Formula & Space group & System & Functional & Distance from the Ba atom to its nearest neighbour, Se (charge +2) [Å] & Displacement of the Ba atom from the lattice site (charge +2) [Å] & Distance from the Ba atom to its nearest neighbour, Se (charge +1) [Å] & Displacement of the Ba atom from the lattice site (charge +1) [Å] & Distance from the Ba atom to its nearest neighbour, Se (charge 0) [Å] & Displacement of the Ba atom from the lattice site (charge 0) [Å] \\
\hline
zinc-blende ZnSe & F4̄3m, No. 216 & Ba_{Zn} center & HSE06 & 3.11 & 1.20 & 2.94 & 1.03 & 2.89 & 1.00 \\